Calculations on V_O with added N near the a-SiO$_{2}$/a-InGaZnO$_{4}$ interface (in the amorphous InGaZnO$_{4}$, 1.3 Å away from interface 1) with DFT-HSE06 (remark: one site in one model; not checked against measurements) yield a detachment energy of nitrogen as a free atom, with the charge state staying at +1 of 3.09 eV and a detachment energy of nitrogen as a free atom, with the charge state staying at 0 of 3.96 eV.